Q: What does B3LYP-D4/C-PCM with no outer waters give for [Ag(NH2OH)2(H2O)]⁺ in aqueous solution (T-shaped, singlet, ligand bound by 2 amine N, protonated at O on N ×2; ligand, in any protonation state: hydroxylamine)?
A: The Ag–N(amine) distance is 2.166 Å and the Ag–O(water) bond distance is 2.907 Å.